formula & space group & system & method & remark & result \\
\hline
polar orthorhombic Hf$_{0.25}$Zr$_{0.75}$O$_2$ (space group 29) with cation-site Mg at 6.25% and compensating O vacancies on 3.12% of the O sublattice & - & zero external stress, single Zr$_{23}$Hf$_7$Mg$_2$O$_{62}$ SQS cell, concerted ferroelectric switching by O migration across the cation layers via Pbcm & r²SCAN & not checked against measurements & switching barrier E$_b$ 156.5 meV per formula unit; ΔE between final and initial polarization states, E$_{final}$ − E$_{initial}$, with dopants kept on their original sites 16.3 meV per formula unit; half the switched polarization along c 69.8 μC cm⁻² \\
hexagonal GaN & - & Ca–S complex ($\mathrm{Ca_{Ga}}$–$\mathrm{S_{N}}$), charge 0, C3v symmetry, atom: the defect's S, with 3 Ga and 1 Ca as neighbours & r²SCAN & - & largest wavenumber from the one-atom partial Hessian (rest of the lattice frozen) 382 1/cm; Einstein wavenumber along the intermediate principal axis (all other atoms fixed) 379 1/cm; lowest vibrational wavenumber from the single-atom partial Hessian (all other atoms frozen) 355 1/cm \\
amorphous In-Ga mixed oxide with a molar In-to-Ga ratio of 1:5 & - & Ga atom (with a share of the trapped electrons; neighbours O at 1.90, 1.95 and 2.04 Å; nearest metal In at 2.66 Å; 2.61 Å from the defect) at interstitial H (charge -1; as a hydroxyl; nearest metals Ga at 2.4 Å, Ga at 2.6 Å, Ga at 2.7 Å, Ga at 2.7 Å and Ga at 2.8 Å) & HSE06 ΔSCF on r²SCAN geometries & not checked against measurements; a learned potential made the glass; metals trap two of the electrons, and in HSE06 such forms are almost never as stable as charge +1; without the cell's charged background, about 0.2 eV higher per unit of positive charge & Ga 2p BE shift vs. mean Ga BE of the defect-free film -0.15 eV \\
a-In–Ga–Zn–O with cation ratio In:Ga:Zn = 2:1:2 & - & O atom (bonded to 1 In and 2 Zn; 1.67 Å from the defect) at interstitial H (charge +1; as a hydroxyl; nearest metals Zn at 2.5 Å, Ga at 2.5 Å, Zn at 2.5 Å, In at 2.7 Å and In at 2.7 Å) & r²SCAN & such values missed their lab check; a learned potential made the glass; includes a lasting rearrangement of the glass & ¹⁷O NMR quadrupolar coupling parameter C_Q -2.54 MHz; quadrupolar asymmetry parameter η$_Q$ 0.75 \\
reaction Co(tmeda)Cl2* + H* → Co(tmeda)Cl* + HCl* on Co/Si-terminated CoSi2(110) & - & tmeda: tetramethylethylenediamine & harmonic transition-state theory on rev-vdW-DF2 & this method missed its lab check on barriers; the path's real top is probably higher; probably too high; only an estimate, as no saddle converged & log10 of the forward rate coefficient in s⁻¹ per surface site at 200 °C, for unit coverages of the reactants 5.1; log10 of the forward rate coefficient in s⁻¹ per surface site at 300 °C, for unit coverages of the reactants 7.0; log10 of the forward rate coefficient in s⁻¹ per surface site at 400 °C, for unit coverages of the reactants 8.4; log10 of the reverse rate constant in s⁻¹ at 300 °C, per site at unit coverages 9.5 \\
Ga/Hf(0001) (single adatom) & - & - & PBEsol & the same calculation in r2SCAN+rVV10 missed its lab check on barriers & adatom migration barrier for hopping in the most favorable direction 0.252 eV \\
tetragonal (P42/nmc) HfO2 with Y on 12.5% of the cation sites and Mo on 6.25% of the cation sites & - & stress-free, one quasi-random Hf26Y4Mo2O64 cell & r²SCAN+rVV10 & the tetragonal cell is distorted, and is tetragonal only on average & volumetric mass density 9.572 g cm⁻³; effective polar-mode frequency 256 1/cm \\
NiAl & Pm-3m & randomly placed Zn atoms on Al sites, 25.0 per 100 lattice sites, or 50% of the Al sites & PBEsol & - & density of states at the Fermi level 0.48 states/(eV atom) \\
gas-phase oxidative addition IrCp + NH3 → IrH(NH2)Cp & - & - & r²SCAN-D4//ωB97X-D3(BJ) & the same calculation in ωB97M-V missed its lab check on activation energies; strong spin-orbit coupling is left out & activation enthalpy at 298 K relative to the separated reactants on the singlet surface -91.0 kJ/mol \\
bare InAs(110) & - & adsorbed product of the step Hf(NMe2)4 → Hf(NMe2)3* + NMe2*, coverage 0.64 per nm² & r²SCAN on r²SCAN+rVV10 geometries & the product may have lower forms & vacuum level (VL) shift due to the adsorbate, referenced to the adsorbate-free surface -0.62 eV \\
NbC & #225 & tensile loading in the [111] direction, uniaxial stress state & r²SCAN & past the first instability in r2SCAN & [1-10] lateral strain at a longitudinal tensile strain of 12.5% -2.5 %; [1-10] lateral strain at a longitudinal tensile strain of 15% -2.9 %; [1-10] lateral strain at a longitudinal tensile strain of 17.5% -3.3 %; [1-10] lateral strain at a longitudinal tensile strain of 20% -3.7 %; [1-10] lateral strain at a longitudinal tensile strain of 22.5% -4.2 %; [1-10] lateral strain at a longitudinal tensile strain of 25% -4.7 % \\
amorphous In-Ga-Zn oxide (In:Ga:Zn = 3:2:1) & - & In atom (neighbours O at 2.08, 2.09, 2.14 and 2.15 Å; nearest metal Ga at 3.04 Å; 1.94 Å from the defect) at an O vacancy with one H 3.3 Å away (charge 0; as H on metal; the missing O was bonded to 1 Ga and 3 Zn; the metals nearest to the vacant site are Ga at 1.7 Å, In at 1.9 Å, Zn at 2.2 Å, Ga at 3.3 Å and In at 3.8 Å) & HSE06 on r²SCAN geometries & a learned potential made the glass; this form is never the stable one in HSE06 & s contribution to the local spin moment in the PAW sphere 0.061 electrons; spin-up minus spin-down p occupancy of the atom's PAW sphere 0.054 electrons; on-site d spin population (PAW sphere) 0.014 electrons \\
pristine tantalum (110) substrate & - & Si atom (in C3H9Si; bonded to 3 C, and to 3 Ta of the surface) of reacted SiMe3Cl (split into C3H9Si (on Ta) and Cl (on Ta)), coverage = 0.81/nm2 & r²SCAN+rVV10 & other products may be lower & minimum bond distance r$_{min}$(Si–C) 1.89 angstrom; longest Si-C bond distance 1.93 angstrom; shortest Si(adsorbate)–Ta(surface) bond length 2.74 angstrom; longest Si–Ta(surf) bond length 2.79 angstrom; z coordinate relative to the highest non-hydrogen atom of the slab without adsorbate 2.3 angstrom \\
clean (110)-oriented GaAs surface & - & reaction AsH2C(CH3)3(g) → AsHC(CH3)3* + H* (dissociative adsorption; AsHC(CH3)3 goes to the Ga atom and H to the As atom) at two bonded surface atoms (bare Ga and bare As), 1.35 nm² surface cell & r²SCAN+rVV10 & this method missed its lab check on barriers & E$_a$ (relative to the adsorbed state) 1.21 eV; energy of the transition state above the separated reactants 0.19 eV; activation energy of the reverse reaction 1.00 eV \\
a-In–Ga–Zn–O with cation ratio In:Ga:Zn = 3:1:2 & - & O atom (bonded to 4 In; 2.96 Å from the defect) at an O vacancy with one H 3.3 Å away (charge -1; as H on metal; the missing O was bonded to 3 In and 1 Zn; the metals nearest to the vacant site are In at 1.7 Å, In at 2.1 Å, In at 2.5 Å, In at 2.7 Å and Zn at 3.7 Å) & r²SCAN & not checked against measurements; a learned potential made the glass; it may ionize in a larger cell; metals trap two of the electrons, and in HSE06 such forms are almost never as stable as charge +1; without the cell's charged background, about 0.2 eV higher per unit of positive charge; with the core hole its sign may differ & initial-state O 1s binding energy relative to the average for oxygen in the defect-free film -0.14 eV; defect-induced initial-state shift in the O 1s binding energy of the same atom 0.10 eV \\
the product complex of the gas-phase oxygen transfer MoBr4 + N2O → MoOBr4 + N2 & - & triplet & PW6B95-D3(BJ)//ωB97X-D3(BJ) & not checked against measurements & enthalpy relative to the separated reactants at 298 K -208.7 kJ/mol \\
V_N–O complex near the Al$_2$O$_3$/Al$_{0.25}$Ga$_{0.75}$N(0001) interface & - & 1.5 Å deep in Al$_{0.25}$Ga$_{0.75}$N, interface 1, Ga-face (0001) Al$_{0.25}$Ga$_{0.75}$N/Al$_2$O$_3$ & HSE06 & one site in one model; not checked against measurements & binding energy E$_b$ referenced to an isolated O atom, positive for a bound state, with the defect charge unchanged at 0 7.32 eV; binding energy E$_b$ referenced to an isolated O atom, positive for a bound state, with the defect charge unchanged at -1 7.10 eV \\
amorphous In-Zn mixed oxide with a molar In-to-Zn ratio of 2:1 & - & O atom (bonded to 4 In; 3.21 Å from the defect) at an O vacancy with one H 3.8 Å away (charge -1; as H on metal; the missing O was bonded to 3 In and 1 Zn; the metals nearest to the vacant site are Zn at 1.8 Å, In at 1.8 Å, In at 2.2 Å, Zn at 2.9 Å and In at 3.2 Å) & LAK on r²SCAN geometries & such values missed their lab check; a learned potential made the glass; it may ionize in a larger cell; metals trap two of the electrons, and in HSE06 such forms are almost never as stable as charge +1 & ¹⁷O NMR quadrupolar coupling parameter C_Q -2.09 MHz \\
pristine palladium (111) substrate & - & C atom (bonded to O and Mo; one of 3 alike) of intact adsorbed Mo(CO)6, coverage = 0.95/nm2 & RPBE ΔSCF on r²SCAN+rVV10 geometries & not checked against measurements; at best metastable, as a reacted form is lower & C 1s core-level shift (work function of the adsorbate-free surface added) with respect to C bound to O and Mo in gaseous molybdenum hexacarbonyl -2.37 eV \\
SiC & #186 & 6H, uniaxial tensile stress along [0001] & r²SCAN & - & true tensile stress at 15% strain 48.4 GPa; true tensile stress at 15.7% strain 48.0 GPa; true tensile stress at 16.2% strain 47.7 GPa; true tensile stress at 16.9% strain 46.8 GPa; true tensile stress at 17.5% strain 45.8 GPa \\
alpha-Si3N4 & P31c & Ce on Si's site, on the 6c site with 4 N neighbours at a mean 1.74 Å & HSE06 & less sure for a partly filled d or f shell; the host's gap may be too narrow; not checked against measurements & acceptor ionization energy (0/-1) 2.91 eV; (0/-1) acceptor level below the conduction band 3.22 eV; (-1/-2) double acceptor level above the valence band 5.44 eV; (-1/-2) double acceptor level below the conduction band 0.69 eV \\
amorphous In-Zn mixed oxide with a molar In-to-Zn ratio of 5:1 & - & O atom (bonded to 2 In and 2 Zn at 1.98 to 2.40 Å), pristine structure from quench run 7 & r²SCAN & such values missed their lab check; a learned potential made the glass; the sign means little, as η is near 1 & ¹⁷O NMR quadrupolar coupling parameter C_Q 2.27 MHz; quadrupolar asymmetry parameter η$_Q$ 0.93 \\
bare TiO$_2$(110) in the rutile structure & - & ordered monolayer of the phosphonic acid C12H11O3P (R-PO(OH)2 → RPO3H* + H*, R = biphenyl-4-yl, H* on a surface anion), molecules packed at 3.49 per nm², 2 to a cell & rev-vdW-DF2 & sensitive to the slab's thickness; protons moved, so the layer isn't quite the equation's product & mean number of adsorbate–substrate bonds 1.5 per molecule; mean O_ads–Ti_surf bond length 2.07 angstrom \\
pristine copper (111) substrate & - & F atom (bonded to S; F-S 1.57 Å; one of 2 alike) of intact adsorbed SF4, coverage = 1.14/nm2 & r²SCAN+rVV10 & - & z coordinate relative to the highest non-hydrogen atom of the slab without adsorbate 3.4 angstrom \\
the reaction RuF5* + Al* → RuF4* + AlF* on Ru(0001) precovered with 13.8 Al per nm² & - & 1.02 nm² cell & r²SCAN+rVV10//rev-vdW-DF2 & the same calculation in rev-vdW-DF2 missed its lab check on clean surfaces' barriers; the barrier may be too high, as the path starts above the reactants' lowest state; further bonds break past the saddle & transition-state energy relative to that on the clean surface, both referenced to the gas phase -0.43 eV \\
RuSi & #221 & interstitial Br atom ($\mathrm{Br_{i}}$), a further low-energy defect structure, host Si dislodged to an off-lattice position by Br taking its site, 8 Ru and 7 Si around the Br atom, which lies 0.13 Å from the closest ideal Si site & r²SCAN & - & partial charge on bromine from Bader analysis -0.30 e; bromine atomic volume V from Bader partitioning 14.7 Å3 \\
O-site C with added H close to the a-SiO$_2$/a-InGaZnO$_4$ interface & - & 2.2 Å deep in a-InGaZnO$_4$, measured from interface 2 & r²SCAN & one site in one model; includes a wider rearrangement of the stack; an unsure charge correction; not checked against measurements & binding energy E$_b$ referenced to an isolated H atom, positive for a bound state, with the defect charge unchanged at +3 4.23 eV; binding energy E$_b$ referenced to an isolated H atom, positive for a bound state, with the defect charge unchanged at +2 2.16 eV \\
Ti at the coincidence interface of Mo(110) with two sheets of graphene & - & one solute atom per 1.12 nm², matched at 16:22 surface cells, rotated by 6.2°, graphene strained by -0.1% and -2.6% & r²SCAN+rVV10 & not checked against measurements; an idealized interface, with no sites tried inside the graphene & solute segregation energy to the free Mo fracture surface relative to a substitutional site in bulk Mo (negative if bound) -0.17 eV \\
second transition state for aqueous HF$_2$⁻ cleaving the Si-Si bond of the Si model cluster SiH(SiH$_3$)$_2$-SiH$_3$ & - & 2 further explicit waters, etchant at 1 mol/L, associative path; at this point: Si-Si breaks & B3LYP-D4/C-PCM & - & Si(central)–Si(leaving) bond length 2.763 angstrom; abs(ν$_{imag}$) 122 1/cm \\
a-In–Ga–Zn–O with cation ratio In:Ga:Zn = 2:1:1 & - & O atom (neighbours In at 2.05 Å (which has 4 O), In at 2.07 Å (5 O), In at 2.12 Å (5 O); 2.22 Å from the defect) at an O vacancy (charge +2; the missing O was bonded to 2 In and 2 Ga; nearest metals In at 2.2 Å, In at 2.5 Å, Ga at 2.5 Å, Ga at 2.6 Å and In at 3.0 Å), smeared by 1 eV, energy axis anchored to the peak position measured for ZnO & LAK with a full core hole on r²SCAN geometries & not checked against measurements; a learned potential made the glass; includes a lasting rearrangement of the glass & O K-edge XAS peak cross-section (1st of 3 peaks) 1.23 Mb; O K-edge absorption cross section at the 2nd of 3 peaks 0.56 Mb; absolute height of the 3rd of 3 oxygen K-edge absorption peaks 0.51 Mb \\
baddeleyite-type HfO$_2$ & - & N–Li complex ($\mathrm{N_{O}}$–$\mathrm{Li_{i}}$), charge -1, spin 1/2, on the O site with 4 Hf at a mean 2.20 Å, about C1 symmetry, nucleus: Hf with 7 O at 2.04 to 2.26 Å, 5.76 Å from the atom with the most spin & r²SCAN on HSE06 geometries & hardly checked against measurements for such a metal; this charge is never the stable one; the orbital term is left out, and may be large; the isotropic part lacks core polarization & isotropic hyperfine coupling constant of ¹⁷⁷Hf 13.7 MHz; dipolar ¹⁷⁷Hf hyperfine coupling constant T (A∥ = a$_{iso}$ + 2T) -0.53 MHz \\
Pt$_2$Si & #139 & free-standing 0.77 nm diameter [100] nanowire, 12 atoms per unit cell, composition Pt$_8$Si$_4$, T = 300 K, transport along the wire axis & PBEsol on rescaled r²SCAN geometries & not checked against measurements; very sensitive to the Fermi level & conductance in the ballistic limit (Fermi energy shifted by -0.2 eV) 3.03 G₀; conductance in the ballistic limit (Fermi energy shifted by -0.1 eV) 1.62 G₀; conductance in the ballistic limit (Fermi energy shifted by +0.1 eV) 1.16 G₀; conductance in the ballistic limit (Fermi energy shifted by +0.2 eV) 1.01 G₀ \\